{"compound": "diamond cubic Si", "space_group": "Fd-3m", "system": "fluorine interstitial next to a carbon interstitial, charge state -1, Cs symmetry", "method": "HSE06 at r2SCAN's lattice", "remark": "further local modes may be missing", "average distance between the defect C and its 3 neighbouring Si atoms in a supercell of 64 lattice sites sampled at a single k-point [Å]": 1.787, "F–Si bond length at the defect (64-site supercell, single k-point) [Å]": 1.660}